Simulation summary

formula; case; functional; remark; average bond length at the Mg sites [Å]; shortest Mg bond length [Å]; ECoN(Mg); max. Mg displacement from ideal site [Å]; max. O displacement from ideal site [Å]
rocksalt MgO; (001) layer biaxially strained by -1%, I4/mmm space group; r2SCAN+rVV10; not checked against measurements; 2.083; 2.073; 6; 0.00; 0.00